hydroxylated monoclinic HfO2(001), with 7.6 bridging OH per nm², reaction O-H* + Ta(NMe2)5 → O-Ta(NMe2)4* + HNMe2 (first ligand exchange), 1.06 nm² cell
functional: r²SCAN+rVV10
remark: crowded by its periodic images
Bader charge of the reacting H atom at the transition state: 0.57 e
Bader charge of the reacting Ta atom at the transition state: 2.73 e
Bader charge of the reacting N atom at the transition state: -1.19 e

O vacancy with 2 N in place of 2 O beside it near the interface of orthorhombic HfO2(100) on amorphous SiO2, d = 0.7 Å from interface 1, in the o-HfO2 region
functional: r2SCAN
remark: one site in one model; involves a charge at which two N have bonded as N2 or its anion; the defect moves or rebonds away from this site; includes a wider rearrangement of the stack; its depth differs with its charge; the same calculation in HSE06 missed its lab check
transition level above valence band of orthorhombic HfO2 (+6/+4): 0.70 eV

w-aluminium nitride, Sc_{Al}–B_{Al} pair, charge -1, spin 1/2, about C1 symmetry, nucleus: B with 4 N at 1.55 to 1.72 Å, part of the defect, 3.14 Å from the atom with the most spin
functional: HSE06
remark: in a test radical the isotropic part was over 25% off the all-electron value
isotropic ¹¹B hyperfine coupling a: 60.6 MHz
axial ¹¹B hyperfine coupling b (A∥ = a + 2b): 2.50 MHz

MgZn3Se4 (space group P-43m, No. 215), Ge_{Se} defect, ordered alloy
functional: HSE06
remark: a charge may not be stable; the host's gap may be too narrow
transition level above valence band (-1/-2): 2.61 eV
transition level below conduction band (-1/-2): 0.03 eV